Computed values

half-Heusler LiCdAs (F-43m) was studied in r2SCAN meta-GGA, where its r2SCAN λ_ep at a hole doping of 0.1 h⁺/atom equals 0.22, its Allen–Dynes log-average phonon frequency (0.1 holes/atom, r2SCAN) equals 16.4 meV, its r2SCAN-based critical temperature for superconductivity in anisotropic theory under p-type doping of 0.1 holes per atom equals 0.0 K and its r2SCAN-calculated critical temperature for superconductivity at a hole doping level of 0.1 per atom equals 0.0 K.
AgCd2GaSe2S2 (Cm) was studied in r2SCAN meta-GGA, where its r2SCAN λ_ep at a hole doping of 0.1 h⁺/atom equals 0.40, its Allen–Dynes log-average phonon frequency (0.1 holes/atom, r2SCAN) equals 4.9 meV, its r2SCAN-based critical temperature for superconductivity in anisotropic theory under p-type doping of 0.1 holes per atom equals 0.2 K and its r2SCAN-calculated critical temperature for superconductivity at a hole doping level of 0.1 per atom equals 0.2 K.